DFT results

When a Zn atom (bonded to 4 O; 2.69 Å from the defect) at an O vacancy holding two H (charge 0; as two H on metals; the missing O was bonded to 2 In and 2 Zn; nearest metals Zn at 1.9 Å, In at 2.2 Å, In at 2.5 Å, Zn at 2.7 Å and Zn at 3.6 Å) in amorphous indium zinc oxide with an atomic In:Zn ratio of 1:5 is calculated with LAK on r²SCAN geometries (remark: such values missed their lab check; a learned potential made the glass; the sign means little, as η is near 1), the quadrupole coupling C_Q of ⁶⁷Zn is 26.0 MHz.
When an O atom (bonded to 1 Ga and 3 Zn; 3.70 Å from the defect) at interstitial H (charge +1; as a hydroxyl; nearest metals Zn at 2.4 Å, Zn at 2.4 Å, Zn at 2.5 Å, Ga at 2.6 Å and Zn at 2.6 Å) in a-InGaZnO (In:Ga:Zn = 1:3:6) is calculated with r2SCAN (remark: such values missed their lab check; a learned potential made the glass), the quadrupole coupling C_Q of ¹⁷O is -4.32 MHz and the field-gradient asymmetry η is 0.39.
We ran PBEsol on the step running along the [010] direction on the (100) facet of Pt (platinum) in Fm-3m (obtained from the unreconstructed stepped (701) surface with single-layer steps and 13.7 Å terraces) and found that its lowering of the step energy by relaxation (per period) is 297 meV, its number of missing neighbours per period (within 3.32 Å, beyond the terraces') is 2, its step period is 3.92 Å and its step height is 1.96 Å.
We ran PBEsol on wurtzite AlN with Fe on 4.17% of the cation sites (stress-free, one quasi-random Al46Fe2N48 cell, lowest unconstrained path found for polarization reversal in 48 formula units) (remark: not checked against measurements) and found that its switching barrier is 90.7 meV per formula unit.